Calculated properties

Formula & Symmetry & Case & Method & Remark & Result \\
\hline
bare NiSi(010), in the setting Pnma, whose b is the shortest axis & - & surface Si atom (bonded to 6 Ni, and to Hf of the adsorbate; 1.4 Å below the adsorbate-free surface's top heavy atom) beside reacted HfI4 (split into HfI2 (on Ni and Si), I (on Ni) and I (on Si)), coverage 0.89 per nm² & RPBE ΔSCF on r²SCAN+rVV10 geometries & its lab check passed, but had no case like this; the thin slab distorts; the surface is metastable, as it has a lower form; other products may be lower & BE(Si 2p3/2) relative to the Fermi edge with single-line experimental calibration 99.61 eV; ΔBE(Si 2p3/2) vs. the substrate peak -0.07 eV \\
ZrSiO₄ (zirconium silicate) & I4₁/amd & substitutional nitrogen impurity at the oxygen site (N(O)), charge +2, spin 1/2, about C1 symmetry, nucleus: O with 1 N at 1.40 Å, 1 Si at 1.78 Å and 2 Zr at 2.45 to 2.53 Å, 1.4 Å from the atom with the most spin & r²SCAN on HSE06 geometries & a lower, rearranged state exists & electric quadrupole interaction constant eQV_zz/h of O-17 -12.8 MHz; spin-up minus spin-down electron count in the atom's Voronoi cell 0.075 electrons \\
polar orthorhombic hafnium oxide & Pca2₁ & carbon-carbon pair (C(O)–C(O)), charge +2, at a 4-fold site of O, C1 symmetry, atom: one of the defect's two C, with 1 C and 3 Hf as neighbours & r2SCAN & - & largest wavenumber from the one-atom partial Hessian (rest of the lattice frozen) 1331 cm⁻¹; second-highest vibrational wavenumber from the single-atom partial Hessian (all other atoms frozen) 565 cm⁻¹; lowest principal Einstein frequency of the atom with the rest of the lattice held fixed 331 cm⁻¹ \\
bare β-Ga2O3(010) & - & ordered monolayer of the phosphonic acid C10H6F17O3P (R-PO(OH)2 → RPO3H* + H*, R = 1H,1H,2H,2H-perfluorodecyl, H* on a surface anion), 1.46 molecules per nm², 1 per cell & BEEF-vdW on rev-vdW-DF2 geometries & this kind of calculation missed its lab check; such changes were mostly too negative; protons moved, so the layer isn't quite the equation's product & ΔWF upon coating (vacuum-level offset, band bending not included) -0.27 eV \\
gas-phase dissociative ionization e⁻ + Hf(OMe)4(NMe3) → Hf(OMe)3(NMe3) + OCH3⁺ (rearranged) + 2 e⁻ & - & - & ωB97M-V//ωB97X-D3(BJ) & not checked against measurements & thermochemical reaction threshold ΔE(0 K) 12.37 eV \\
adsorbate-free RuAl(110) & - & ordered monolayer of the sulfonic acid C18H38O3S (R-SO3H → RSO3* + ½ H2, R = octadecyl), 3.99 × 10¹⁴ molecules/cm², 1 per cell & optB88-vdW on rev-vdW-DF2 geometries & not checked against measurements; r2SCAN+rVV10's magnetism here may be an artefact & SAM formation energy per molecule vs the unfunctionalized surface and gas-phase precursor (negative if exothermic) -3.82 eV \\
amorphous indium zinc oxide with an atomic In:Zn ratio of 5:1 & - & O atom (bonded to 3 In and 1 Zn; 3.80 Å from the defect) at an O vacancy (charge +2; the missing O was bonded to 1 In and 2 Zn; nearest metals Zn at 2.0 Å, Zn at 2.1 Å, In at 2.3 Å, Zn at 3.2 Å and In at 3.6 Å) & r2SCAN & such values missed their lab check; a learned potential made the glass & C_Q(¹⁷O) -1.65 MHz; electric field gradient asymmetry parameter 0.62 \\
amorphous indium gallium oxide with an atomic In:Ga ratio of 2:1 & - & H atom (neighbours In at 1.73 Å (which has 4 O); nearest O at 2.26 and 2.67 Å; H at 1.287 Å) at two interstitial H from a split H2 (charge 0; as one H on metal and a hydroxyl; the metals nearest to either H are In at 1.7 Å, Ga at 2.5 Å, In at 2.7 Å, In at 2.8 Å and In at 3.0 Å) & LAK on r²SCAN geometries & such values missed their lab check, which had only other elements; a learned potential made the glass & ²H quadrupole coupling constant C_Q 0.072 MHz; electric field gradient asymmetry parameter 0.22 \\
reaction CHC* → CH* + C* on Sc/Si-terminated ScSi(010) (axes c < a < b) & - & - & harmonic transition-state theory on rev-vdW-DF2 & this method missed its lab check on barriers & log10 k_f(200 °C) in s⁻¹ -4.8; log10 k_f(300 °C) in s⁻¹ -1.7; log10 k_f(400 °C) in s⁻¹ 0.5; log10 of the reverse reaction rate per site in s⁻¹ at unit coverages and 300 °C 3.7 \\
VSi2 & P6222 & randomly placed interstitial O atoms, 3.2 per 100 lattice sites, begun with parallel moments, atoms at rest, averaged over directions, two spin channels in parallel & PBEsol + Kubo-Greenwood & not checked against measurements; spin mixing could raise it; the host has few or slow carriers, so it may be off severalfold; the interstitials may not be on their most stable site; another site could change it twofold or more & residual (zero-temperature) resistivity 135 μΩ cm; residual electrical resistivity normalized by defect concentration 43 μΩ cm per % of sites \\
TaSi2 & P6222 & C trapped at a vacancy of Ta, C next to 4 Si & r2SCAN & - & Bader charge on C -2.55 e; C Bader volume 14.2 Å3 \\
F/AlN(0001) at θ = 0.75 F per surface Al & - & surface Al atom (bonded to 3 N; 2.1 Å below the adsorbate-free surface's top heavy atom) beside reacted InMe3 (split into C2H6In (on Al and F) and CH3 (on Al)), adsorption density 1.00 nm⁻² & r²SCAN on r²SCAN+rVV10 geometries & the slab has an unscreened polarization field; other products may be lower & ground-state q_Bader(Al) 2.37 e; Bader charge of Al with the core hole (hole charge included) 2.58 e \\
amorphous InGaZnO4 with 6.9 OH per nm² & - & band of the O-C stretch of CH2 bonded to C and O (mixed with the C-C stretch of CH3 bonded to C; 2 modes per cell) at the reacting site after the step O-H* + Si(OEt)4 → O-Si(OEt)3* + EtOH, 1.2 nm² cell & r²SCAN+rVV10 & such values missed their lab check in r2SCAN+rVV10; one small patch, and a learned potential made the glass; the product may have lower forms & intensity-weighted mean harmonic frequency 1066 cm⁻¹ \\
SiO₂ on biaxially strained Si₀.₅Ge₀.₅(001) (in-plane lattice constant of Si) & - & Si dangling bond (backed by two Si and one Ge, a centre of the Pb family) with added Cl near the interface, distance from interface 1 into the Si₀.₅Ge₀.₅: 0.9 Å & r2SCAN & one site in one model; the site was built around H, so may be tight; a lower structure may be missing; not checked against measurements & reaction energy ΔE of passivation by atom exchange with Cl₂ molecules, for a Fermi level in the middle of the Si₀.₅Ge₀.₅ band gap (ΔE < 0 if exothermic) -2.54 eV; passivation reaction energy (negative if exothermic) from HCl, releasing 1/2 H₂, Fermi level at mid-gap of Si₀.₅Ge₀.₅ -1.58 eV \\
Al₇BN₈ & Cm & substitutional cerium impurity at the aluminum site (Ce(Al)), ordered alloy, Wyckoff position 4b, coordinated by 4 N at an average distance of 1.90 Å & r²SCAN with HSE06 band edges & not checked against measurements & ZPL position for hole capture by a center of charge 0 3.05 eV; relaxation energy for hole capture in charge state 0 0.86 eV; average phonon energy for hole capture in charge state 0 65 meV; classical barrier for nonradiative hole capture in charge state 0 1.38 eV; luminescence band width at 300 K for capture of a hole by the defect with charge 0 0.61 eV \\
monoclinic zirconia & P2₁/c & scandium-hydrogen pair (Sc(Zr)–Hᵢ), charge 0, atom: O with 3 Zr at 2.15 to 2.24 Å and 1 Sc at 2.16 Å, 2.2 Å from the defect & r²SCAN ΔSCF & such values missed their lab check & O 1s XPS chemical shift vs. the equivalent site in the defect-free crystal -0.22 eV; ΔE_B(O 1s) relative to the perfect-crystal O site average 0.01 eV; initial-state term of ΔE_B(O 1s) (defective minus perfect crystal, same site) -0.21 eV; ΔE_B(O 1s) due to final-state effects (vs. the same site in the pristine host) -0.01 eV \\
Ru(0001) slab with an ordered (2×2) overlayer of O adatoms in threefold hcp positions (¼ monolayer) & - & F atom (in F5W; bonded to W, and to Ru of the surface; one of 2 alike) of the adsorbed product of the step WF6 → WF5* + F*, adsorption density 0.99 nm⁻² & r²SCAN+rVV10 & the product may have lower forms & internuclear distance of the fluorine-tungsten bond 1.98 Å; distance from adsorbate F to the bonded surface Ru atom 2.20 Å; perpendicular height above the outermost heavy atom of the adsorbate-free substrate 1.0 Å \\
VN (vanadium nitride) & P6̄m2 & Agᵢ migration & r2SCAN & not checked against measurements & relative energy of the true interstitial configuration, referenced to the most stable configuration with the atom on a host site 0.88 eV \\
Ni at the Σ13 (510)[001] symmetric tilt grain boundary in fcc Cu & - & substituting for Cu, 1.02 solute atoms per nm² & r2SCAN & the solute's site lies off the boundary plane & shortest Ni-Cu contact 2.43 Å; Bader charge of the Ni solute -0.07 e; change in grain boundary normal expansion with respect to the clean boundary -0.01 Å \\
dried a-SiO₂ with strained, exposed Si atoms and 1.4 free OH groups per nm² & - & Ru atom (bonded to H and 10 C) of intact adsorbed (benzene)(1,3-cyclohexadiene)ruthenium, adsorption density 0.69 nm⁻² & HSE06 ΔSCF on r²SCAN+rVV10 geometries & not checked against measurements; one small patch, and a learned potential made the glass; the surface is metastable, as it has a lower form; less sure for a transition metal in a compound & core-level Ru 3d5/2 binding-energy shift (relative to Ru bonded to 10 C in gaseous Ru(C6H6)(chd)) 2.62 eV \\
hydroxylated α-Al₂O₃(0001) surface with 15.3 bridging OH groups per nm² & - & band of the bend of OH bonded to two Al (the 3rd highest in wavenumber of 4 such; one mode per cell) at the reacting site after the step O-H* + Si(nPr)Cl3 → O-Si(nPr)Cl2* + HCl, 1.4 nm² per periodic cell & rev-vdW-DF2 & not checked against measurements; the product may have lower forms & absolute IR intensity A per cell (E-field perpendicular to the surface) 0.5 km/mol \\
the aqueous equilibrium [Au(C2H3O2)(H2O)] ⇌ [Au(C2H3O2)(OH)]⁻ + H⁺ & - & ligand, in any protonation state: acetate & PBE0-D3(BJ)/SMD//B3LYP-D4 with no outer waters and a literature proton hydration energy & the same calculation in ωB97M-V/SMD missed its lab check; the method's mean absolute error on like measurements is 4.1 log units & acid dissociation exponent at 25 °C 5.4 \\
regular Hf–O bond near the a-HfO₂/monolayer MoS₂ interface & - & 1.6 Å into the amorphous HfO2 from interface 1, total charge 0, reaction: Hf-O + H2 → Hf-H + H-O & HISS & one path at one site in one model; not checked against measurements & ΔE‡ (forward) 0.59 eV; reverse energy barrier 0.33 eV; reaction energy ΔE_r (E_FS − E_IS) 0.26 eV \\
vacant O site near the junction of GeO₂ with the (001) surface of Ge & - & 2.7 Å from interface 1 on the amorphous GeO₂ side, bonded to 2 Ge atoms, E_F at the valence-band top of Ge, relative to molecular O₂ & HISS & one site in one model; includes a wider rearrangement of the stack; the carrier is trapped on other atoms nearby; its rebonding leaves an atom further out short of a bond; a charge may be bound only by the small cell; not checked against measurements & formation energy (q = -1) 5.04 eV \\
AlAs (aluminum arsenide) & F4̄3m & primary As recoil, PKA coordinated by 4 Al, 144-atom supercell, 0 K, recoil direction [-0.2 -1 -0.57], 29° from the direction to a bonded neighbor, impact parameter 1.2 Å with the Al atom 2.1 Å ahead, single trajectory, PKA energy 29.7 eV & r²SCAN molecular dynamics & - & excess potential energy over the defect-free crystal at t = 675.39 fs 16.32 eV \\
V solute at the Cu(111)∥bcc-Ta(110) CSL interface & - & most open Cu lattice site, one substitutional solute per 0.78 nm² of interface, 14:10 surface-cell coincidence, 10.2° rotation between lattices, Ta strain 3.1% / -2.7% & r2SCAN & not checked against measurements; an idealized interface, with no sites tried inside the Ta & segregation energy relative to a substitutional site in bulk Cu (negative = favorable segregation) -0.47 eV \\
YF₃ (010) & - & reaction Y* + 3 F* + SiBr4(g) → Y vacancy + YF2Br(g) + SiFBr3(g) at a top Y atom (originally bonded to 8 F), 1.66 nm² slab cell & RPBE//r²SCAN+rVV10 & r2SCAN+rVV10 missed its lab check on which materials etch & overall reaction energy per atom removed 3.05 eV \\
gaseous AlMe3(NCMe) & - & name: (acetonitrile)trimethylaluminium & G0W0@ωB97X-D3(BJ)//ωB97X-D3(BJ) & not checked against measurements & negative of the energy of occupied level 8 relative to vacuum, counted from the highest, degenerate levels grouped 18.8 eV; negative of the energy of occupied level 9 relative to vacuum, counted from the highest, degenerate levels grouped 20.8 eV; negative of the energy of occupied level 10 relative to vacuum, counted from the highest, degenerate levels grouped 26.2 eV; negative of the energy of occupied level 11 relative to vacuum, counted from the highest, degenerate levels grouped 30.4 eV \\
HfO₂/SiO₂ on Si₀.₅Ge₀.₅(001) pseudomorphically strained to Si & - & Si atom (bonded to 1 H at 1.63 Å, 3 Ge at 2.36 to 2.53 Å and 1 Si at 2.37 Å; bonded to the added H; 6.2 Å into the Si0.5Ge0.5 from the Si0.5Ge0.5/SiO2 interface at the channel's upper face) at interstitial H (charge -1; 7.2 Å into the Si0.5Ge0.5 from the Si0.5Ge0.5/SiO2 interface at the channel's upper face) in a stack & r²SCAN ΔSCF on HSE06 geometries & atoms' shifts narrowly missed their lab check; one small model of the interface; the alloy is an ordered stand-in; the frozen core made Si's shifts 12% too large in test molecules & Si 2p binding energy shift with respect to the same atom without the defect -0.40 eV \\
otherwise H-covered Ge(001)-2×1, strained by −1.5% in its plane & - & reaction Cl* + H* → HCl(g) (recombinative desorption) at neighbouring atoms of two dimers in one row (Ge-Cl and Ge-H), 2.48 nm² cell & HSE06-D3(BJ)//r²SCAN+rVV10 & r2SCAN+rVV10 missed its lab check on barriers; no saddle was found & forward activation energy 2.36 eV; overall activation energy, largest rise from any state to a later one, with desorption included 2.36 eV \\
magnesium at the Σ9 (114)[11̄0] symmetric tilt grain boundary in fcc rhodium & - & solute replacing Rh at the GB plane, 1.23 nm² of boundary per solute atom & r2SCAN & this method missed its lab check & segregation energy relative to a substitutional site in bulk Rh (negative = favorable segregation) -0.22 eV \\
In₂O₃ (amorphous) & - & reaction In-O + H2 → In-H + H-O of one molecule with one In-O bond, one typical site: 2.23 Å bond, attacked In with 6 O neighbors, leaving O with 4 In neighbors, angles to the bond 101°, 103° and 114° & r²SCAN+rVV10 & a learned potential made the glass; other bonds change too & zero-point contribution to the precursor-state energy (referenced to the gas-phase molecule and pristine glass) 0.19 eV \\